gaseous ScCl3(thf) (name: trichloro(tetrahydrofuran)scandium) was studied in ωB97M-V without VV10//ωB97X-D3(BJ), where its net dipole moment equals 7.23 D.
gaseous Ta(CH3CH(CH3)O)((CH3)3CN)(N(CH3)2)2 was studied in ωB97X-D3(BJ), where its net dipole moment equals 0.77 D.
gaseous MgCp2(OH2) (name: aquabis(cyclopentadienyl)magnesium) was studied in ωB97M-V without VV10//ωB97X-D3(BJ), where its net dipole moment equals 4.07 D.
gaseous Ti(NEt2)4 (name: tetrakis(diethylamido)titanium) was studied in ωB97M-V without VV10//ωB97X-D3(BJ), where its net dipole moment equals 0.36 D.
gaseous Al3(CH2SiMe3)6H3 (CH2SiMe3 has SMILES C[Si](C)(C)[CH2-]) (from the crystal with space group P21/c, 4 formula units per primitive cell, an ordered model of a disordered crystal) was studied in rev-vdW-DF2, where its permanent electric dipole moment (μ) equals 0.17 D and its average Al-C bond distance equals 1.961 Å.
gaseous SiHCl(OCH3)2 was studied in ωB97X-D3(BJ), where its net dipole moment equals 1.46 D.
Within ωB97M-V without VV10//ωB97X-D3(BJ), gaseous LaH(tBu)2 (name: bis(tert-butyl)hydridolanthanum) is found to have a net dipole moment of 3.14 D.
Within rev-vdW-DF2, gaseous Ga(C14H23N2O2)(Me)2 (C14H23N2O2 has SMILES CC(C1=NC(C(C)C)CO1)=C1[N-]C(C(C)C)CO1) (from the crystal with space group P212121, 8 formula units per primitive cell, hypothetical packing copied from the Al analogue) is found to have a permanent electric dipole moment (μ) of 0.41 D, an average Ga-N bond distance of 1.988 Å and an average Ga-C bond distance of 1.984 Å.
Within ωB97X-D3(BJ), gaseous IrH(CH3O)Cl(CO)3 is found to have a net dipole moment of 4.43 D.
gaseous HgI2 (from the crystal with space group P42/nmc, 2 formula units per primitive cell) was studied in rev-vdW-DF2, where its permanent electric dipole moment (μ) equals 0.00 D and its lowest harmonic frequency ω_min equals 49 cm^-1.
gaseous PtH(CH3)2(PH2)(cod) (cod: 1,5-cyclooctadiene) was studied in ωB97X-D3(BJ) (remark: a species has a lower, rearranged form), where its net dipole moment equals 4.53 D.
gaseous In(NH2)2F was studied in ωB97X-D3(BJ), where its net dipole moment equals 3.77 D.
gaseous Ni(C12H15N2Si)2 (C12H15N2Si has SMILES C[Si](C)(C)[N-]c1cccc2cccnc12) (from the crystal with space group C2/c, 4 formula units per primitive cell) was studied in rev-vdW-DF2, where its permanent electric dipole moment (μ) equals 3.04 D and its average Ni-N bond distance equals 1.946 Å.
Within rev-vdW-DF2, gaseous Cr(C10H12O)(CO)3 (C10H12O has SMILES OC1CCCc2ccccc21) (from the crystal with space group P21/c, 8 formula units per primitive cell) is found to have a permanent electric dipole moment (μ) of 5.85 D and an average Cr-C bond distance of 2.086 Å.
Within ωB97X-D3(BJ), gaseous RuH(OSiH2OSiH2OH)(chd)(CO)2 (chd: 1,3-cyclohexadiene) is found to have a net dipole moment of 5.13 D.
Within ωB97X-D3(BJ), gaseous RuO(cymene) (cymene: p-cymene) is found to have a net dipole moment of 5.55 D.